DFT results

transition-state theory on r2SCAN+rVV10 predicts that the etch step (*Ge)GeCl3 + HCl(g) → *GeH + GeCl4(g) (HCl breaking the last Ge-Ge back bond; once the site has reacted with 2 Cl2) on Si0.5Ge0.5(100)-(2×1), with one Cl on each dimer atom (at the Ge that starts bonded to Cl at 2.17, Cl at 2.17, Cl at 2.18 and Ge at 2.57 Å, whose 2.57 Å bond breaks, 1.22 nm² cell) (remark: this method missed its lab check on barriers; includes the strain of a crowded layer; one random arrangement of the alloy) has a log10 of the rate of crossing the barrier in s⁻¹ (from the gas at 1 Torr, per free site, 25 °C) of -2.9, a log10 of the rate of crossing the barrier in s⁻¹ (from the gas at 1 Torr, per free site, 250 °C) of 0.1, a log10 of the rate of crossing the barrier in s⁻¹ (from the gas at 1 Torr, per free site, 600 °C) of 1.8, a log10 of the rate constant of crossing the barrier in s⁻¹ (from the adsorbed state, 25 °C) of 2.5 and a log10 of the rate constant of crossing the barrier in s⁻¹ (from the adsorbed state, 250 °C) of 6.7.

r2SCAN+rVV10 gives wurtzite-structure AlN containing 16.7 at.% zinc and 16.7 at.% hafnium relative to total cations ((0001) layer, +2% biaxial strain, one quasi-random Al32Zn8Hf8N48 structure, lowest polarization-inversion path found with no constraint on the path, 48 formula units) (remark: not checked against measurements) a switching barrier of 65.1 meV per formula unit.

HSE06 gives Cu on Ga's site in zinc-blende GaSb (space group F-43m) (in its lowest form at each charge) (remark: not checked against measurements) a change in formation energy at a hydrostatic volume change of -1.5% (charge -1, Fermi level at the valence band top) of -42 meV, a change in formation energy at a hydrostatic volume change of +1.5% (charge -1, Fermi level at the valence band top) of 38 meV, a change in formation energy at -2% biaxial strain in the (001) plane in the most favourable orientation (charge -1, Fermi level at the valence band top) of -223 meV, a change in formation energy at +2% biaxial strain in the (001) plane in the most favourable orientation (charge -1, Fermi level at the valence band top) of -180 meV, a change in formation energy at -1% strain under uniaxial stress along [110] in the most favourable orientation (charge -1, Fermi level at the valence band top) of -127 meV and a change in formation energy at +1% strain under uniaxial stress along [110] in the most favourable orientation (charge -1, Fermi level at the valence band top) of -42 meV.

r2SCAN gives F2Mg (space group P42/mnm, tetragonal) (rutile structure, uniaxial tensile stress along [110]) a Young's modulus (at small strain) of 206 GPa.